| Crystal | Space group | Functional | Remark | Formation energy per atom [eV atom⁻¹] |
|---|---|---|---|---|
| tetragonal ZnAg<sub>3</sub>Zr<sub>4</sub>Bi<sub>4</sub> | I4mm, tetragonal | PET-OMat-S (machine-learned potential) | - | -0.18 |
| cubic VCu<sub>7</sub> | Fm-3m, cubic | PET-OMat-S (machine-learned potential) | - | 0.15 |
| cubic Mn<sub>3</sub>CrRu<sub>4</sub> | Im-3m, cubic | r2SCAN meta-GGA | - | -0.05 |
| MoVC | I-42d | HSE06 hybrid DFT | - | -0.27 |
| Rh3NiGa2 | P-3m1 | DFT (PBEsol) | - | -0.49 |
| tetragonal LaHfNi | P4/nmm, tetragonal | DFT-LDA | doubtful: it includes the strain energy of another functional's geometry | -0.28 |
| trigonal SrAl<sub>2</sub>H<sub>2</sub> | P-3m1, trigonal | DFT (PBEsol) | - | -0.33 |
| GaNbO4 | P2/c | r2SCAN meta-GGA | - | -2.57 |